Calculated properties

According to r²SCAN ΔSCF, a pair made of a Ga-on-Al substitution and a La-on-Al substitution in alpha-alumina (R-3c) (charge 0, atom: O with 3 Al at 1.83 to 1.94 Å and 1 La at 2.49 Å, 2.5 Å from the defect) (remark: such values missed their lab check) has a change in oxygen 1s binding energy from its perfect-crystal value of -0.61 eV, an initial-state contribution to the O 1s core-level shift relative to the perfect crystal of -0.47 eV and a ΔE_B(O 1s) due to final-state effects (vs. the pristine host) of -0.14 eV.
At the RPBE//rev-vdW-DF2 level, adsorbed Ni(CH3N(CH3)CH2C(CH3)O) fragment on the Al-terminated (100) facet of NiAl (remark: the same calculation in rev-vdW-DF2 missed its lab check) shows a formation energy referenced to solid Ni and gas-phase CH4, H2O, NH3 and H2 of 4.49 eV.
According to r2SCAN meta-GGA, a metal with a share of the trapped electrons at an O vacancy (charge 0) in amorphous In-Ga-Zn-O (In:Ga:Zn = 3:1:2) (remark: such values missed their lab check, which had only other elements; a learned potential made the glass; some sites may ionize in a larger cell; some sites include a lasting rearrangement of the glass) has a site-averaged magnitude of C_Q for ¹¹⁵In coordinated to 5 O (11 sites) of 185 MHz.
At the DD-r²SCAN level, a pair made of a Li-on-Ga substitution and F in an interstitial position in hexagonal gallium nitride (spin magnetic moments of 0 and 1 μB in charge states -1 and -2, respectively) (remark: a lower electronic state was found; such values missed their lab check) shows a Franck–Condon shift d_FC in charge state -1, from the geometry of charge state -2 of 2.05 eV.
According to r²SCAN+rVV10, the reaction W-O + HBr → W-Br + H-O of one molecule with one W-O bond in WO3 glass (at one 1.7 Å bond picked for a low transition state, with the attacked W bonded to 4 O, and the leaving O to 1 W) (remark: this method missed its lab check on reaction energies; a learned potential made the glass; other bonds change too; its cells are open ones, with large voids; the search is unsure in glasses with a metal; the molecule splits at another bond first; the attacked bond doesn't fully break) has an E(product) − E(empty glass) − E(free molecule) of -1.26 eV.
According to r2SCAN meta-GGA, Hf on Al's site next to N on O's site in rhombohedral LaAlO3 (R-3c) (in its lowest form at each charge) (remark: rough, as the host's stress is far from linear; not checked against measurements) has a pressure coefficient of ε(+2/0) − E_V of -4 meV/GPa and a d(E_C − E_T)/dp, +2/0 level of -2 meV/GPa.
According to r²SCAN on HSE06 geometries, Ti on Hf's site next to a vacancy of Hf in HfSiO4 (I41/amd) (charge -1, spin 1/2, about C1 symmetry, nucleus: O with 1 Si at 1.63 Å and 2 Hf at 2.11 to 2.33 Å, 2.69 Å from the atom with the most spin) (remark: this charge is never the stable one) has a C_Q(¹⁷O) of 2.83 MHz and a Voronoi atomic spin population ρ of 0.049 electrons.
According to BEEF-vdW on rescaled rev-vdW-DF2 geometries, F migration (outward) at IrSi(011) (Si termination) (b<a<c axes, F at 1.3 atoms per nm², from the minimum-energy site in the 0–2.15 Å depth range to the minimum-energy site at the surface) (remark: not checked against measurements; a host atom moved far off its site; the saddle leads to a state with a displaced host atom) has an energy barrier for the entire pathway, neglecting zero-point vibrational energy of 1.42 eV.
According to PBEsol on r²SCAN geometries, Mg diffusion via vacancies in Ru-Ti compound RuTi (Pm-3m) (substitutional on the Ru site, paired with V_Ru) (remark: not checked against measurements) has a solute–vacancy binding energy (positive = attractive) of 0.07 eV.
According to harmonic transition-state theory on rev-vdW-DF2, the reaction Ru(acac)2(CO)2* → Ru(acac)2(CO)* + CO* on Ru(10-15) precovered with 4.1 CH3 per nm² (1.69 nm² cell, acac: acetylacetonate) (remark: this method missed its lab check on clean surfaces' barriers; any barrier to entering the layer is left out; may be too fast, as any rise to the separated fragments isn't counted) has a log10 of the probability of reaction per impinging gas molecule at 300 °C, provided the layer does not block it of 0.0.
At the G0W0 from r²SCAN + r²SCAN+rVV10 relaxation energies level, a Mo-on-Hf substitution in 1T-hafnium disulfide (P-3m1) (remark: less sure for a partly filled d or f shell; a charge may not be stable; a doubtful quasiparticle; not converged with the cell's size; not checked against measurements) shows a (2+/+) defect level above the top of the valence band of 0.39 eV.
According to r²SCAN-D4//ωB97X-D3(BJ), the gas-phase ligand exchange SiH3N(CH3)2 + TiCl4 → SiH2ClN(CH3)2 + TiHCl3 (remark: not checked against measurements) has an enthalpy of reaction at 298 K of 71.2 kJ mol⁻¹.
At the PBE0-D3(BJ)/SMD//B3LYP-D4 with no outer waters level, the aqueous conversion of [Ni(HO2)(H2O2)(O2)(H2O)3] (octahedral, quartet, ligand bound by 2 O and 1 OH, protonated at O ×2 and coordinated O) to [Ni(HO2)(H2O2)(O2)(H2O)2] (octahedral, doublet, ligand bound by 3 O and 1 OH, protonated at O ×2 and coordinated O) (balanced by liquid water; ligand, in any protonation state: peroxide) (remark: not checked against measurements; a ligand is largely a radical, so the oxidation state is only formal) shows a standard Gibbs energy difference (products − reactants) at 25 °C of 18.8 kJ mol⁻¹.
According to DFT (PBEsol), Ga diffusion along the Σ5 (210)[001] symmetric tilt grain boundary in fcc Cu (remark: the same calculation in r2SCAN missed its lab check; may depend on the cell's width) has a change in diffusion activation energy from bulk to boundary (direction of lowest activation energy) of -1.16 eV and a Q_gb,min − Q_bulk + E_seg of -1.38 eV.
At the r²SCAN+rVV10 level, one Ne atom in amorphous HfAl2O5 (at one cell's lowest site, centred 2.43 Å from the nearest atom of the undisturbed glass, closest contact Ne to O 2.54 Å, at rest) (remark: a learned potential made the glass) shows a net atomic charge on Ne (Bader) of -0.04 e, a maximum displacement magnitude among the glass matrix atoms of 0.13 angstrom and a deformation energy of the glass of 0.06 eV.
According to HSE06 hybrid DFT, a pair made of a La-on-Zr substitution and a Si-on-Hf substitution in HZO (Pc) (polar orthorhombic phase, Hf and Zr in alternate (001) planes, charge 0, spin 1/2, about C1 symmetry, nucleus: O with 2 Hf at 2.09 to 2.22 Å, 1 O at 2.19 Å and 1 Zr at 2.20 Å, 2.19 Å from the atom with the most spin) (remark: a lower, rearranged state exists) has a ¹⁷O isotropic hyperfine coupling constant of -66.9 MHz, an A_dip(¹⁷O) (A∥ = A_iso + 2A_dip) of -59.0 MHz, a C_Q(¹⁷O) of -4.41 MHz, an asymmetry parameter η of 0.11, a Voronoi atomic spin population ρ of 0.357 electrons and a s-projected spin magnetization within the atom's PAW sphere of 0.011 electrons.